DFT results

We ran DFT-PBE on the BaZrGe₂ (100) surface [Pmn2₁, #31] (slab thickness = 7.8 Å) (remark: doubtful: it includes the strain energy of another functional's geometry) and found that its surface energy is 0.42 J/m2.
When the BaAl₂Si₂ (010) surface [Pnma, #62] (slab thickness = 4.3 Å) is calculated with DFT-PBE, the surface energy is 0.77 J/m2.
When the IrNi₂Cu (110) surface [Pmmm, #47] (slab thickness = 4.2 Å) is calculated with PET-OMat-S (machine-learned potential), the surface energy is 1.93 J/m2.
When the Te-I (0001) surface (slab thickness = 4.0 Å) is calculated with MACE-MPA-0 (machine-learned potential) (remark: doubtful), the surface energy is 0.32 J/m2.
When the Ga₂AlN₃ (010) surface [Immm, #71] (slab thickness = 4.2 Å) is calculated with PET-OMat-S (machine-learned potential), the surface energy is 0.91 J/m2.
We ran PET-OMat-S (machine-learned potential) on the full-Heusler VFe₂Al (110) surface (slab thickness = 6.0 Å) and found that its surface energy is 2.75 J/m2.
We ran PET-OMat-S (machine-learned potential) on the (11-20) surface of Hg2PBr [R3m] (8.6 Å film) and found that its surface energy is 0.02 J/m2.
We ran PET-OMat-S (machine-learned potential) on the Ti₃N₂ (0001) surface [R3̄c, #167] (slab thickness = 7.2 Å) and found that its surface energy is 2.64 J/m2.
When the Cu₂GaAlO₄ (112̄0) surface [P3̄m1, #164] (slab thickness = 7.3 Å) is calculated with DFT-PBE (remark: doubtful: it includes the strain energy of another functional's geometry), the surface energy is 1.04 J/m2.
When the TiO₂-II (010) surface (slab thickness = 11.0 Å) is calculated with DFT-PBE (remark: doubtful: it includes the strain energy of another functional's geometry), the surface energy is 0.80 J/m2. Measurements on TiO2 (rutile, P42/mnm) find a mean surface energy of 2.2 J/m² (anhydrous surface).
We ran PET-MAD-S 1.6 (machine-learned potential) on the (110) surface of SnSiO4 [I41/amd] (7.0 Å film) and found that its surface energy is 1.27 J/m2.
When the TiNbO₄ (100) surface [Cmmm, #65] (slab thickness = 10.0 Å) is calculated with DFT-PBE, the surface energy is 0.77 J/m2.
When the Hf₂Zr₂CN₃ (112̄0) surface [R3m, #160] (slab thickness = 6.4 Å) is calculated with DFT-PBEsol, the surface energy is 3.17 J/m2.
When the BN (110) surface [F4̄3m, #216] (slab thickness = 8.9 Å) is calculated with PET-OMAD-S (machine-learned potential), the surface energy is 3.05 J/m2.
When the (100) facet of N-melilite (Y₂Si₃N₄O₃) (slab thickness = 11.4 Å) is calculated with DFT-PBE (remark: doubtful: it includes the strain energy of another functional's geometry), the surface energy is 2.43 J/m2.
We ran DFT-PBEsol on the RuCoNi (112̄0) surface [P3m1, #156] (slab thickness = 5.1 Å) and found that its surface energy is 2.82 J/m2.